Calculated properties

Task: estimate the r2SCAN+rVV10 result for Ca4Al2(CO3)(OH)12·5H2O (P1).
Answer: field gradient Vzz (C) 3.00 ×10²¹ V/m² and field gradient's asymmetry (C) 0.14

Task: estimate the DFT (r2SCAN) result for Sr<sub>3</sub>N<sub>2</sub> (R-3c).
Answer: field gradient Vzz (Sr) 13.3 ×10²¹ V/m², field gradient's asymmetry (Sr) 0.49, quadrupole coupling size (Sr) 98.3 MHz, highest NQR line (Sr) 16.1 MHz, field gradient Vzz (N) 1.15 ×10²¹ V/m² and field gradient's asymmetry (N) 0.00

Q: What does DFT (r2SCAN) give for WAl (P4/nmm)?
A: The field gradient Vzz (W) is 0.61 ×10²¹ V/m², the field gradient's asymmetry (W) is 0.00, the field gradient Vzz (Al) is -1.89 ×10²¹ V/m², the field gradient's asymmetry (Al) is 0.00, the quadrupole coupling size (Al) is 6.69 MHz and the highest NQR line (Al) is 2.01 MHz.

Task: estimate the DFT (r2SCAN) result for Mg<sub>4</sub>NiRh (I422).
Answer: field gradient Vzz (Mg) -2.51 ×10²¹ V/m², field gradient's asymmetry (Mg) 0.64, quadrupole coupling size (Mg) 12.1 MHz, highest NQR line (Mg) 3.39 MHz, field gradient Vzz (Ni) -8.42 ×10²¹ V/m² and field gradient's asymmetry (Ni) 0.00

Q: What does r2SCAN+U give for CsPbMoF6 (Imma)?
A: The field gradient Vzz (Cs) is 3.67 ×10²¹ V/m², the field gradient's asymmetry (Cs) is 0.99, the quadrupole coupling size (Cs) is 0.304 MHz, the highest NQR line (Cs) is 0.058 MHz, the field gradient Vzz (Pb) is -20.9 ×10²¹ V/m² and the field gradient's asymmetry (Pb) is 0.79.

Task: estimate the DFT (r2SCAN) result for inverse spinel MgIn<sub>2</sub>O<sub>4</sub> (Imma).
Answer: field gradient Vzz (Mg) -0.135 ×10²¹ V/m², field gradient's asymmetry (Mg) 0.11, quadrupole coupling size (Mg) 0.652 MHz and highest NQR line (Mg) 0.195 MHz

Task: estimate the r2SCAN+rVV10 result for LaBi<sub>2</sub>Cu<sub>2</sub>O<sub>4</sub>S<sub>2</sub> (I4/mmm).
Answer: field gradient Vzz (La) -14.6 ×10²¹ V/m², field gradient's asymmetry (La) 0.00, quadrupole coupling size (La) 72.7 MHz, highest NQR line (La) 15.6 MHz, field gradient Vzz (Bi) -19.7 ×10²¹ V/m² and field gradient's asymmetry (Bi) 0.00

Q: What does DFT (r2SCAN) give for ordered Ti<sub>3</sub>In<sub>0.5</sub>Ga<sub>0.5</sub> (Pm-3)?
A: The field gradient Vzz (Ti) is 2.88 ×10²¹ V/m², the field gradient's asymmetry (Ti) is 0.01, the quadrupole coupling size (Ti) is 17.2 MHz, the highest NQR line (Ti) is 3.69 MHz, the field gradient Vzz (In) is 0.15 ×10²¹ V/m² and the field gradient's asymmetry (In) is 0.62.